First-principles data

IrLiIn₂ in Fm3̄m, on the lattice of IrRhIn2 by DFT-HSE06 => calculated band gap 0.00 eV
HfSn₂GeO₈ in Cmm2 by evGW0@r2SCAN => calculated band gap 4.11 eV